DFT results

1. Zr3MnRh2 (P4/mmm): r²SCAN (remark: metallic, and in good metals electrons carry most of the heat) bulk over shear modulus 3.16, longitudinal sound speed 4.77 km/s, transverse sound speed 2.25 km/s, mean sound speed 2.53 km/s, Debye temperature 288 K, minimum lattice thermal conductivity 0.75 W/(m K)